Computed values

At the r2SCAN+rVV10 level, orthorhombic RbYbGaTe₃ [#63] shows a principal EFG component V_zz at the Rb site of 0.34 ×10²¹ V/m², an asymmetry parameter η of the Rb EFG tensor of 0.12, an absolute value of the nuclear quadrupole coupling constant of rubidium of 1.10 MHz, a highest zero-field quadrupole resonance frequency of the Rb nuclei of 0.550 MHz, a principal EFG component V_zz at the Ga site of 4.85 ×10²¹ V/m² and an asymmetry parameter η of the Ga EFG tensor of 0.93.

At the DFT-r2SCAN level, NbRhCu [I4mm] shows a mean Nb Bader volume of 13.2 Å^3, a mean Rh Bader volume of 17.6 Å^3 and a mean Cu Bader volume of 13.1 Å^3.